Calculations on C2H6NiO6 [P2_1/c] with r2SCAN+U+rVV10 yield a bulk elastic modulus of 36 GPa.
Calculations on Br6NaW [C2/c] with r2SCAN+U+rVV10 yield a hole mass 2° off the c-axis of 2.2 m0, a hole eff. mass (b direction) of 3.0 m0 and a m* of holes at 2° from the normal to (100) of 15 m0.
With r2SCAN meta-GGA, we obtain for Au5PdSc6 [Cmmm] an imaginary dielectric function ε_2 (interband only) at 3 eV of 7.1 and an imaginary dielectric function ε_2 (interband only) at 5 eV of 9.2.
Calculations on I7RbSn2Tl2 [Imm2] with r2SCAN+rVV10 yield a ΔH_f of -0.73 eV per atom.